DFT results

QSGW with the vertex run on defect chalcopyrite Ga2ZnSe4, with r2SCAN cell and atomic positions finished: calculated smallest direct gap = 3.07 eV [experimental value: band gap 2.2 eV (defect chalcopyrite, 298 K, approximate)]
PBE0 run on α-SnO [P4/nmm] finished: calculated smallest direct gap = 3.34 eV [experimental value: smallest direct gap 2.5 eV]
B3LYP run on delta-Er2S3 [P21/m] (remark: 4f levels left out) finished: calculated smallest direct gap = 2.89 eV [experimental value: band gap 2.58 eV (monoclinic, single crystal)]
CAM-B3LYP run on ScSI [Pmmn], on the r2SCAN+rVV10 structure finished: calculated smallest direct gap = 5.44 eV